Computed values

crystal & symmetry & case & functional & remark & result \\
\hline
HfZrTi$_{4}$N$_{6}$ & P3m1 & F dopant on a N site (site 2 of 6), 1/24 substitution & TM & - & electronic density of states near the Fermi level (within about 0.4 eV) 0.407 states/eV per atom \\
Ca3Ga2Ge4 & C2/m & - & r2SCAN & - & minimum distance between any two atoms 2.500 Å \\
Li$_{3}$NdBi$_{2}$ & P-3m1 & - & PBEsol+SOC & - & magnetic moment 0.5 Bohr magnetons per atom \\
Pd$_{4}$Au$_{3}$In$_{2}$ & C2/m & - & r²SCAN+D3(BJ)-ATM & - & electronic density of states near the Fermi level (within about 0.4 eV) 0.319 states/eV per atom \\
(100)-oriented LiSrBi surface & Pnma & 16.2 Å thick film & r2SCAN & doubtful: the cells may differ in a second way, such as a distortion that only some of them made, so their differences needn't come from the stated change & γ$_{surf}$ 0.8 J/m^2 \\
Ni$_{3}$Ag$_{6}$In$_{2}$ & C2/m & - & PET-OMat-S (machine-learned potential) & - & average volume per atom 16 A^3/atom \\
SrPtAs & P-6m2 & - & r²SCAN-L & - & electronic density of states near the Fermi level (within about 0.2 eV) 0.502 states/eV per atom; average electron speed at the Fermi level 5.743 10⁵ m/s \\
Zr$_{5}$IrGa$_{2}$ & I4/mmm & - & mBEEF & - & electronic density of states near the Fermi level (within about 0.4 eV) 0.856 states/eV per atom \\
(100)-oriented ZrCoSi$_{3}$ surface & Cmmm & 3.8 Å thick film & r2SCAN & - & work function φ 4.4 eV \\
KB$_{3}$H$_{8}$ & Cmcm & Ga dopant on a B site (4-fold site), 1/12 substitution & PET-OMAD-S+D3(BJ) (machine-learned potential) & - & ΔE$_{sub}$ 1.3 eV \\
ordered GaSe$_{0.5}$S$_{0.5}$ & R3m & ultrathin sheet, 2-layer stack & r²SCAN+D3(BJ) & - & direction-averaged hole mass m$_{h}$ (harmonic mean) 3.653 mₑ \\
BaCuSi2P3 & P21/m & Sr substituting for Ba, 1 in 6 & rev-vdW-DF2 & - & calculated largest energy gap near the Fermi level 0.568 eV; calculated occupied-unoccupied gap 0.568 eV \\
Ag2Sn3GeTe6 & P-1 & - & PBEsol & - & electronic density of states near the Fermi level (within about 0.4 eV) 0.347 states/eV per atom \\
(0001)-oriented BaAu$_{3}$Bi$_{3}$ surface & P6$_{3}$/m & 12.0 Å thick film & WC & - & electronic density of states near the Fermi level (within about 0.2 eV) 0.259 states/eV per atom \\
MnAgIn$_{2}$SeS$_{3}$ & Cm & - & r2SCAN & - & electronic density of states near the Fermi level (within about 0.4 eV) 0.295 states/eV per atom; spin polarization P close to the Fermi level -45.47 %; maximum atom-resolved spin moment 4.135 μ_B \\
TaPt$_{2}$S$_{3}$Se$_{3}$ & Cm & ultrathin sheet, 1 monolayer & r2SCAN & doubtful: it includes the strain energy of another functional's geometry & ΔH$_{f}$ -0.6 eV atom⁻¹ \\
CaMg5La2 & C2/m & neutral Mg vacancy (next to 4 Ca and 8 Mg), 32-atom cell & HSE06 & - & electronic density of states near the Fermi level (within about 0.4 eV) 0.690 states/eV per atom \\
(100)-oriented FePt$_{4}$ surface & I4/m & 12.2 Å thick film & HSE12s & - & work function φ 5.0 eV \\
Ba2Sr7 & P-3m1 & - & HISS & - & electronic density of states near the Fermi level (within about 0.4 eV) 1.296 states/eV per atom \\
(110)-oriented Cd$_{2}$SnO$_{4}$ surface & C2/m & 12.5 Å thick film & PBEsol & - & CBM depth below vacuum 5.7 eV \\
Pt5S2Se6Te2 & Cm & neutral Pt vacancy (next to 4 Se and 2 Te), 30-atom cell, from the pure elements & r²SCAN+D3(BJ)-ATM+SOC & doubtful: it includes the strain energy of another functional's geometry & formation energy E$_{f}$ 2.8 eV \\
(10-10)-oriented TaNiGa surface & P-62m & 10.9 Å thick film & r²SCAN+rVV10 & - & work function φ 4.4 eV \\
HfPdCu & P4/mmm & - & PBEsol & - & unit cell dimension a 3.346 Å; c-axis length 8.360 Å; crystallographic density D$_{x}$ 12.37 g/cm³; average nearest-neighbor distance 2.727 Å; avg. distance from Pd to its 10 NNs 2.768 Å \\
BeSnSb2 & I-42d & (110) surface, 19.2 Å film & r2SCAN & - & average nearest-neighbor distance 2.543 Å; film thickness t from the outermost nuclear positions 17.83 Å; minimum distance between any two atoms 2.408 Å \\
BaLaAgS$_{3}$ & Cmcm & Sb dopant on a S site (5-fold site), 1/18 substitution & TM & - & calculated occupied-unoccupied gap 0.000 eV \\
VSiSb & P4/nmm & - & HSE12s & - & calculated E$_{gap}$ 0.0 eV \\
Nb5CrMn4 & P4/mmm & (110) surface, 8.6 Å film & r²SCAN+rVV10 & - & work function φ 4.6 eV \\
spinel CdIn$_{2}$O$_{4}$ & Fd-3m & neutral Zn at an interstitial site, 28 atoms per supercell, pure elements as reference & optB86b-vdW & doubtful & formation energy E$_{f}$ 2.2 eV \\
Sr6ZrO8 & Fm-3m & - & MS2 & doubtful: it includes the strain energy of another functional's geometry & ΔH$_{f}$ -3.0 eV atom⁻¹ \\
(001)-oriented Sc$_{2}$IrO$_{6}$ surface & P4$_{2}$/mnm & 18.7 Å thick film & r2SCAN & - & average nearest-neighbor distance 1.944 Å; film thickness t from the outermost nuclear positions 16.93 Å; minimum distance between any two atoms 1.884 Å \\
In2Ga2PAs3 & P3m1 & neutral Ga-on-P antisite, 32-atom cell, from the pure elements & r2SCAN & doubtful & formation energy E$_{f}$ 1.9 eV \\
AgBC$_{4}$N$_{4}$ & P-43m & Cr dopant on an Ag site, 1/4 substitution & r²SCAN+rVV10 & - & net μ$_{spin}$ per cell 5 μ_B; maximum atom-resolved spin moment 3.352 μ_B \\